Calculated properties

With DFT (r2SCAN), we obtain for ordered Hf0.125Zr0.875Si [Cm, No. 8] a mean distance from Hf to its 7 nearest neighbours of 2.775 Å and a mean distance from Zr to its 7 nearest neighbours of 2.785 Å.